Computed values

compound; symmetry; case; functional; remark; result
amorphous oxide of In and Zn in the atomic ratio 2:1; -; "In atom (bonded to 5 O; 2.71 Å from the defect) at interstitial H (charge -1; as H on metal; nearest metals Zn at 1.6 Å, Zn at 2.4 Å, In at 2.7 Å, In at 3.3 Å and In at 3.4 Å)"; r2SCAN; "such values missed their lab check, which had only other elements; a learned potential made the glass; usually not the lowest form at this charge; the sign means little, as η is near 1"; "quadrupole coupling C_Q of ¹¹⁵In 223 MHz; field-gradient asymmetry η 0.92"
elementary step Al(CH3)* → Al* + CH3* on the (100) surface of rhodium; -; -; rev-vdW-DF2; this method missed its lab check; activation barrier from the adsorbed reactant 0.61 eV
In-Ga-Zn oxide (amorphous, 1:2:1 metal atomic ratio); -; "In atom (neighbours O at 2.18, 2.19, 2.19, 2.22, 2.23 and 2.23 Å; nearest metal Ga at 3.12 Å; 3.92 Å from the defect) at an O vacancy with one H 3.8 Å away (charge 0; as H on metal; the missing O was bonded to 1 In and 2 Ga; the metals nearest to the vacant site are In at 1.5 Å, Ga at 1.8 Å, Zn at 2.3 Å, Ga at 2.8 Å and Zn at 3.7 Å)"; HSE06 on r²SCAN geometries; "a learned potential made the glass; this form is never the stable one in HSE06"; "net s spin on the atom (in its PAW sphere) -0.001 electrons; net p spin on the atom (in its PAW sphere) -0.001 electrons; net d spin on the atom (in its PAW sphere) 0.000 electrons"
rhombohedral lanthanum aluminate; R-3c, rhombohedral; substitutional N on the O site (N_O), total magnetic moment 0 μB for q = +3 and 1 μB for q = +2, metastable configuration at q = +2; r2SCAN; "it has rearranged away from the named sites; one charge is never the lowest (negative U); this method missed its lab check"; "transition level above valence band (+3/+2) 0.61 eV; transition level below conduction band (+3/+2) 3.78 eV"
the reaction Al(CH3)F* → Al(CH3)* + F* on Al-terminated NiAl(100); -; -; r²SCAN+rVV10//rev-vdW-DF2; the same calculation in rev-vdW-DF2 missed its lab check; activation barrier from the adsorbed reactant 0.51 eV
pristine aluminum (111) substrate; -; "C atom (bonded to 3 H and N; one of 8 alike) of intact adsorbed Zr(NMe2)4, adsorbed at an areal density of 0.91/nm²"; r²SCAN ΔSCF on r²SCAN+rVV10 geometries; not checked against measurements; "core-level C 1s binding-energy shift (relative to C bonded to 3 H and N in gaseous Zr(NMe2)4, a mean over 8 such atoms, after adding the adsorbate-free surface's work function) -0.99 eV; initial-state part of the C 1s shift (relative to C bonded to 3 H and N in gaseous Zr(NMe2)4, a mean over 8 such atoms, after adding the adsorbate-free surface's work function) 1.01 eV; final-state (screening) part of the C 1s shift (relative to C bonded to 3 H and N in gaseous Zr(NMe2)4, a mean over 8 such atoms, after adding the adsorbate-free surface's work function) -2.00 eV"
silicon (Si); -; C–C defect pair (C_Si–C_Si), net spin moment: 0 μB for charge 0, 1 μB for charge -1; HISS; "the spin is unsure; may be a broken-symmetry spin state; the pair isn't bound at some charges; this method missed its lab check"; "transition level above valence band (0/-1) 0.81 eV; transition level below conduction band (0/-1) 0.62 eV"
titanium disilicide (TiSi2); Cmcm, orthorhombic; substitutional Cd on the Si site (Cd_Si), most stable of the symmetry-inequivalent sites; PBEsol on r²SCAN geometries; not checked against measurements; solution energy (against bulk Cd and bulk Si) 1.37 eV